{"compound": "AgB3O5", "space_group": "Pna21, no. 33", "method": "r2SCAN", "rigidity modulus [GPa]": 40, "Young's modulus [GPa]": 106}